First-principles data

compound & symmetry & system & method & remark & result \\
\hline
Ti diffusion along the Σ11 (332)[1-10] symmetric tilt grain boundary in bcc Mo & - & - & DFT-PBEsol & the same calculation in r2SCAN missed its lab check & E_m of the Ti–vacancy complex on Mo sites, ∥ [1-10] 1.84 eV; E_m of the Ti–vacancy complex on Mo sites, ∥ [11-3] 1.49 eV; Ti interstitial/interstitialcy migration energy, [1-10] direction 1.00 eV; Ti interstitial/interstitialcy migration energy, [11-3] direction 0.67 eV \\
near-interface Ga dangling bond (3 × N back bonds) with NH2 added, SiO2 on polar GaN faces & - & at a depth of 0.7 Å in GaN, measured from interface 1 between its Ga face (0001) and SiO2 & DFT-r2SCAN & one site in one model; the site was built around H, so may be tight; a lower structure may be missing; the passivant also bonds to other atoms; its depth differs with its charge; not checked against measurements & binding energy of NH2 at the defect relative to a free NH2 radical (positive if bound), same charge 0 before and after 4.10 eV; binding energy of NH2 (positive for bound) referenced to the free NH2 radical, E_F at the valence-band maximum of GaN 1.92 eV; NH2 binding energy vs. the free radical, positive when bound, E_F at GaN mid-gap 2.97 eV; energy released on binding a free NH2 radical, E_F at the CBM of GaN 4.10 eV \\
Si2CN4 & Aea2, No. 41 & Nb incorporated on the C sublattice (Nb_C), μ_Nb = -2.85 eV and μ_C = 0 eV, referenced to the elements & r²SCAN with HSE06 band edges & the host itself is unstable; the chemical potentials are unsure; not converged with the cell's size; not checked against measurements & formation energy (charge +2, Fermi level at VBM) 0.52 eV; formation energy (charge +1, Fermi level at VBM) 1.12 eV; formation energy (charge 0, Fermi level at VBM) 4.36 eV; formation energy (charge -1, Fermi level at VBM) 7.68 eV; formation energy (charge -2, Fermi level at VBM) 12.12 eV; formation energy ΔE_f with the Fermi level at the center of the bandgap 4.01 eV \\
monoclinic HfO2 & P21/c & C on O's site next to Ta on Hf's site, in its lowest form at each charge & DD-r²SCAN & not checked against measurements & relaxation volume in charge state +2 with the Fermi level at the valence band maximum -0.4 Å3; charge-state +2 relaxation volume, Fermi level pinned to the conduction band edge 2.1 Å3 \\
GaP & - & vacant Ga site (Va_Ga), total magnetization (μB): 1 for q = -2, 0 for q = -3 & HISS & such values missed their lab check & ΔE_rel at q = -2, initial geometry q = -3 0.31 eV; Huang–Rhys factor in charge state -2, starting from the geometry of charge state -3 16; effective mode energy in charge state -2, one-dimensional -2/-3 configuration coordinate 18 meV; ΔE_rel at q = -3, initial geometry q = -2 0.36 eV; Huang–Rhys factor in charge state -3, starting from the geometry of charge state -2 19; effective mode energy in charge state -3, one-dimensional -2/-3 configuration coordinate 19 meV \\
AlN & - & Zr–Si defect pair (Zr_Al–Si_Al), charge 0, C1 symmetry, local vibrational mode: the only one, mainly a stretch of N-Si & DFT-r2SCAN & may lie within the host's longitudinal optical band & mode kinetic energy fraction on N at 1.70 Å from the defect's Si 0.66; kinetic energy distribution (KED) fraction for the Si atom in the defect 0.19 \\
SiH2I–I bond-breaking step SiH2I2* → SiH2I* + I* on Si-terminated t-WSi2(112) with 4.8 CH3 nm⁻² preadsorbed & - & simulation cell of 1.24 nm² in the surface plane & r²SCAN+rVV10//rev-vdW-DF2 & the same calculation in rev-vdW-DF2 missed its lab check on clean surfaces' barriers; the barrier may be too high, as the path starts above the reactants' lowest state; the surface itself rearranges; the layer rearranges into a higher form than its reference, and a lower one may exist; it binds differently on the clean surface & change in apparent activation energy relative to the clean surface, both measured from the gas phase 1.50 eV \\
amorphous 2:1:3 indium-gallium-zinc oxide & - & Zn atom (bonded to 3 O; 3.63 Å from the defect) at interstitial H (charge +1; as a hydroxyl; nearest metals Ga at 2.4 Å, In at 2.5 Å, Zn at 2.6 Å, Zn at 2.7 Å and In at 3.2 Å) & LAK on r²SCAN geometries & such values missed their lab check; a learned potential made the glass; includes a lasting rearrangement of the glass & nuclear quadrupole coupling constant C_Q of ⁶⁷Zn 51.6 MHz \\
HfZrO4 & Pc, No. 7 & Pt incorporated on the Hf sublattice (Pt_Hf), polar orthorhombic phase, Hf and Zr in alternate (001) planes, charge -3, spin 1/2, about C1 symmetry, nucleus: Zr with 7 O at 2.07 to 2.32 Å, 3.9 Å from the atom with the most spin & DD-PBE0 on HSE06 geometries & not checked against measurements; this charge is never the stable one; the sign means little, as η is near 1 & ⁹¹Zr quadrupole coupling constant C_Q 23.8 MHz \\
clean Si(111)-2×2 with adatoms & - & band of the bend of SiH bonded to two Cl and Si (the higher in wavenumber of 2 such; one mode per cell) at the reacting site after the step SiH2Cl2(g) → SiHCl2* + H* (at an adatom and the nearest rest atom (bare Si and bare Si)), lateral cell size 1.5 nm² & rev-vdW-DF2 & not checked against measurements; the product may have lower forms & infrared intensity I_⊥ (per cell, field perpendicular to the surface plane) 0.3 km/mol \\
the reaction CH3CH2I* → CH2CH2I* + H* on Rh(111) precovered with 1.3 hfac per nm² & - & 1.57 nm² cell, hfac: hexafluoroacetylacetonate & RPBE//rev-vdW-DF2 & any barrier to entering the layer is left out; further bonds break past the saddle & E_a,app (from the gas-phase reactant) 0.64 eV \\
(10-14) CoCl2 with one additional CoCl2 unit & - & reaction Co(NH3)* + 2 Cl* → CoCl2(NH3)(g) at the added Co atom (originally bonded to 4 Cl), lateral cell area of 1.49 nm² & HSE06-D3(BJ)//r²SCAN+rVV10 & not checked against measurements & E_des(etch product) 1.85 eV \\